Simulation summary

Calculations on hexagonal SrNi$_2$In$_3$ (P6/mmm) with PET-OMat-S (machine-learned potential) yield an elastic stiffness coefficient c$_{44}$ of 44.75 GPa, a Poisson's ratio (Voigt–Reuss–Hill average) of 0.333, a longitudinal acoustic velocity (polycrystalline average) of 3.761 km s⁻¹, a polycrystalline transverse sound velocity of 1.882 km s⁻¹ and a Θ$_D$ (elastic) of 225.6 K.

Calculations on tetragonal HfTaNbC$_3$ (P4mm) with SOGGA yield an average volume per atom of 11.3 Å3/atom.

With WC, we obtain for BaLa2SnO6 (R3) (+1.5% uniaxial strain along [0001]) a computed band gap of 3.08 eV.

With SevenNet-0 (machine-learned potential), we obtain for ZrTiFe4 (F-43m) a lowest optical phonon frequency at Γ (imaginary shown as negative) of 128.3 cm^-1.

With r2SCAN, we obtain for NaO3 (P21) (at 20 GPa) (remark: doubtful: the cell's symmetry or starting geometry may have kept it from a lower structure) a lowest optical phonon frequency at Γ (imaginary shown as negative) of 92.50 cm^-1.

With PBEsol, we obtain for rhombohedral ordered Si$_{1.5}$Ge$_{1.5}$N$_4$ (R$\bar{3}$m) a computed band gap of 2.57 eV.

With GW (G0W0@r2SCAN), we obtain for rhombohedral ordered In$_{0.4}$Al$_{0.6}$As$_{0.4}$Sb$_{0.6}$ (R3m) (-4.5% equibiaxial strain in (0001)) a computed band gap of 1.22 eV.

Calculations on orthorhombic ordered Rb$_{0.5}$K$_{0.5}$BrF (Cmcm) with PBEsol yield an isotropic shear modulus μ (Hill approximation) of 7.91 GPa, a Young's modulus E in the Hill approximation of 21.21 GPa, a max. Γ phonon freq. (computed cell) of 302.0 cm^-1, a ΔH$_{mix}$ relative to KBrF (I4/mmm) and RbBrF (I4/mmm) of 4.182 meV per atom, a Poisson's ratio (Voigt–Reuss–Hill average) of 0.341 and a longitudinal acoustic velocity (polycrystalline average) of 3.029 km s⁻¹.